Simulation summary

r2SCAN+rVV10 run on zinc blende AlN with La on 4.17% of the cation sites, stress-free, one quasi-random Al46La2N48 cell finished: average volume per cation = 21.51 Å³
r2SCAN+rVV10 run on Mn-substituted polar orthorhombic Hf0.5Zr0.5O2 with Mn on 6.25% of cation sites and 3.12% of the O sites vacant to compensate it, fully relaxed at zero stress, one Hf15Zr15Mn2O62 special quasirandom structure, uniform switching path that exchanges the polar and spacer layers finished: average volume per cation in the transition-state structure = 33.63 Å³, calculated energy band gap (at the transition state) = 2.36 eV
r2SCAN+rVV10 run on antipolar o-ZrO2 (Pbca) containing 6.25% Gd and 6.25% Sc on a cation basis plus compensating V_O on 3.12% of the O sublattice, fully relaxed, single Zr28Gd2Sc2O62 SQS finished: average volume per cation = 34.07 Å³
r2SCAN+rVV10 run on layered hexagonal AlN alloyed with Ca and V (16.7% and 8.33% of the cation sublattice, respectively), flat layers imposed, fully relaxed, single Al36Ca8V4N48 SQS finished: average volume per cation = 21.55 Å³, unit-cell c/a ratio = 1.258